{"formula": "AcPtAl₄Si₂", "sg": "P4/mmm", "xc": "r²SCAN", "ε2 at 0.5 eV excluding the intraband (Drude) term": 34, "ε2 at 0.75 eV excluding the intraband (Drude) term": 22, "ε2 at 1 eV excluding the intraband (Drude) term": 19, "ε2 at 1.25 eV excluding the intraband (Drude) term": 22, "ε2 at 1.5 eV excluding the intraband (Drude) term": 23, "ε2 at 2 eV excluding the intraband (Drude) term": 26}
{"formula": "NaNi(CO₃)₂", "sg": "R3̄", "xc": "r2SCAN+U", "ε2 at 0.5 eV excluding the intraband (Drude) term": 13, "ε2 at 0.75 eV excluding the intraband (Drude) term": 2.8, "ε2 at 1 eV excluding the intraband (Drude) term": 1.4, "ε2 at 1.25 eV excluding the intraband (Drude) term": 1.6, "ε2 at 1.5 eV excluding the intraband (Drude) term": 1.3, "ε2 at 2 eV excluding the intraband (Drude) term": 1.1}
{"formula": "Y₂PdPtIn₄", "sg": "Amm2", "xc": "r²SCAN", "ε2 at 3 eV excluding the intraband (Drude) term": 12, "ε2 at 5 eV excluding the intraband (Drude) term": 7.2}
{"formula": "BaRh₂In₂", "sg": "C2/m", "xc": "r²SCAN", "ε2 at 3 eV excluding the intraband (Drude) term": 8.7, "ε2 at 5 eV excluding the intraband (Drude) term": 5.0}
{"formula": "Ir₅Al", "sg": "Cmmm", "xc": "r²SCAN", "ε2 at 0.5 eV excluding the intraband (Drude) term": 92, "ε2 at 0.75 eV excluding the intraband (Drude) term": 72, "ε2 at 1 eV excluding the intraband (Drude) term": 63, "ε2 at 1.25 eV excluding the intraband (Drude) term": 56, "ε2 at 1.5 eV excluding the intraband (Drude) term": 50, "ε2 at 2 eV excluding the intraband (Drude) term": 39}
{"formula": "Ca₂Zn₃Ga", "sg": "Cm", "xc": "r²SCAN", "ε2 at 3 eV excluding the intraband (Drude) term": 8.2, "ε2 at 5 eV excluding the intraband (Drude) term": 4.9}
{"formula": "Cs₂Hg₂SnBr₄", "sg": "I4/mmm", "xc": "r2SCAN+rVV10", "ε2 at 3 eV excluding the intraband (Drude) term": 2.6, "ε2 at 5 eV excluding the intraband (Drude) term": 3.2}
{"formula": "MnRhO₄", "sg": "Cmmm", "xc": "r2SCAN+U", "ε2 at 0.5 eV excluding the intraband (Drude) term": 13, "ε2 at 0.75 eV excluding the intraband (Drude) term": 4.1, "ε2 at 1 eV excluding the intraband (Drude) term": 2.4, "ε2 at 1.25 eV excluding the intraband (Drude) term": 2.8, "ε2 at 1.5 eV excluding the intraband (Drude) term": 4.5, "ε2 at 2 eV excluding the intraband (Drude) term": 9.4}